Crystal & System & Method & Ionization energy [eV] \\
\hline
SiS2 & sheet, two layers, parallel, S over a deeper S & PBEsol+D3(BJ) & 6.3 \\